First-principles data

Calculations on Al(100) slab, initially bare, with Cl surface coverage of 0.8 atoms per square nanometre (1.27 nm² supercell) with r2SCAN+rVV10 (remark: from a provisional projection) yield a mean Cl-Al ICOHP (added Cl bonded to 2 Al) of -3.75 eV and a mean Cl-Al bond order ICOBI (added Cl bonded to 2 Al) of 0.47.